Simulation summary

## hydroxylated monoclinic HfO2(-111), with 2.3 terminal OH and 2.3 bridging OH per nm², surface Hf atom (bonded to 6 O, and to Cl of the adsorbate; 1.6 Å below the adsorbate-free surface's top heavy atom) beside intact adsorbed HfCp2Cl2, coverage 0.76 per nm²
r2SCAN ΔSCF on r2SCAN+rVV10 geometries results
remark: its lab check passed, but had no case like this; less sure for a transition metal in a compound
ΔE$_{B}$(Hf 4f7/2) relative to the substrate line: 0.15 eV
initial-state term of ΔE$_{B}$(Hf 4f7/2) relative to the substrate line: 0.13 eV
final-state component of the Hf 4f7/2 CLS (referenced to the substrate line): 0.02 eV